Computed values

r2SCAN ΔSCF on r2SCAN+rVV10 geometries gives a C atom (bonded to 3 H and C; C-C 1.52 Å) of intact adsorbed ZnEt2 on clean Mo(110) (0.89 nm⁻² coverage) (remark: not checked against measurements; at best metastable, as a reacted form is lower) a C 1s binding energy shift relative to C bonded to 3 H and C in gas-phase diethylzinc, after adding the work function of the adsorbate-free surface of -1.23 eV, an initial-state part of the C 1s shift (relative to C bonded to 3 H and C in gaseous ZnEt2, after adding the adsorbate-free surface's work function) of 1.56 eV and a final-state (screening) part of the C 1s shift (relative to C bonded to 3 H and C in gaseous ZnEt2, after adding the adsorbate-free surface's work function) of -2.79 eV.

r2SCAN + Landauer transport gives the Σ33 (714)[11-2] symmetric tilt grain boundary in bcc W (remark: this method missed its lab check) a specific resistance of 1.38 fΩ m², a mean electron reflection probability of 53.7 % and an areal Landauer conductance of 0.3898 ×10¹⁵ S/m².

HSE06 ΔSCF on r2SCAN+rVV10 geometries predicts that a Cl atom (bonded to Mo) of intact adsorbed MoO2Cl2 on amorphous InGaZnO4 with 6.9 OH groups/nm² (0.86 nm⁻² coverage) (remark: not checked against measurements; one small patch, and a learned potential made the glass; the surface is metastable, as it has a lower form; partly dissociated, with a bond stretched by over 18%; at best metastable, as a reacted form is lower; a bond of the surface opens) has a Cl 2p3/2 BE shift (reference: Cl attached to Mo in MoO2Cl2 vapor) of -2.97 eV.

r2SCAN ΔSCF on r2SCAN+rVV10 geometries gives a C atom (in C9H24HfN3; bonded to 3 H and N; one of 3 alike) of the adsorbed product of the step O-H* + Hf(NEtMe)4 → O-Hf(NEtMe)3* + HNEtMe on Si(100)-(2×1), with one OH and one H on each dimer, and every OH on the same side of the row (coverage 0.85 per nm²) (remark: its lab check passed, but had no case like this; the product may have lower forms) a C 1s BE (vs. E_vac of the adsorbate-free surface, one-point calibration to experiment) of 290.50 eV.

r2SCAN with HSE06 band edges gives the Ca_Ti defect in anatase titanium dioxide in I4_1/amd, No. 141 (chemical potentials referenced to the elemental phases) (remark: not checked against measurements) a midgap formation energy of 4.69 eV and a lowest-formation-energy charge state at midgap of -2 e.

DFT-r2SCAN gives an In atom (bonded to 5 O at 2.08 to 2.29 Å) in amorphous InGaO_x (In/Ga = 3/1) (defect-free quenched configuration #1) (remark: such values missed their lab check, which had only other elements; a learned potential made the glass) a ¹¹⁵In quadrupole coupling C_Q (eQV_zz/h) of -139 MHz and a quadrupolar asymmetry parameter η_Q of 0.56.

PBE0-D3(BJ)//ωB97X-D3(BJ) predicts that the gas-phase dissociative ionization e⁻ + CF3COMe → CF3CO⁺ + CH3 + 2 e⁻ (parent molecule: 1,1,1-trifluoroacetone) has a 0 K thermochemical threshold energy of 12.47 eV.

r2SCAN-D4//ωB97X-D3(BJ) gives the gas-phase dissociative ionization e⁻ + InH2(OiPr) → InH(OiPr) + H⁺ + 2 e⁻ (remark: not checked against measurements) a 0 K thermochemical threshold energy of 16.39 eV.

optB88-vdW//rev-vdW-DF2 predicts that the SiClF3 adsorbate on the Si termination of hexagonal MoSi2(10-11) (remark: the same calculation in rev-vdW-DF2 missed its lab check) has an energy of adsorption (negative = exothermic) of -0.37 eV and a formation energy relative to HF(g), SiH4(g), HCl(g) and H2(g) of -5.19 eV.

HSE06 on r2SCAN geometries gives the coherent (111) twin boundary in boron nitride in F-43m, No. 216 (rotation twin, 3% tensile strain normal to the plane, including the work done against that constant stress) a −eΔφ across the fault, going toward the cation face (φ = electrostatic potential) of 0.042 eV.

optB88-vdW//PBE0-D3(BJ) gives the gas-phase reaction SiBrI3 → SiI3 + Br (remark: not checked against measurements) a reaction enthalpy at 298 K of 322.0 kJ mol⁻¹.

ωB97M-V//ωB97X-D3(BJ) predicts that the gas-phase dissociation ScHCl2⁻ → ScHCl⁻ + Cl (remark: not checked against measurements; spin-contaminated) has an energy of dissociation at 0 K of 5.74 eV.